{"compound": "CaCoTi2O6", "space_group": "P42/nmc", "method": "r2SCAN+U", "ρ [g cm⁻³]": 4.58, "energy above the lowest-energy combination of other phases [meV atom⁻¹]": 14}
{"compound": "Cu1 Dy1 Ni1 Si2", "space_group": "No. 129", "method": "r2SCAN", "ρ [g cm⁻³]": 7.52, "density of states at the Fermi energy [per eV per atom]": 0.396}
{"compound": "C5 Ta6", "space_group": "No. 166", "method": "r2SCAN+D4", "ρ [g cm⁻³]": 14.65, "energy above the lowest-energy combination of other phases [meV atom⁻¹]": 14, "density of states at the Fermi energy [per eV per atom]": 0.23}
{"compound": "calcite-type InBO3", "space_group": "R-3c", "method": "r2SCAN+rVV10", "ρ [g cm⁻³]": 5.54, "energy above the lowest-energy combination of other phases [meV atom⁻¹]": -93, "cohesive energy of the solid [eV per atom]": 5.84}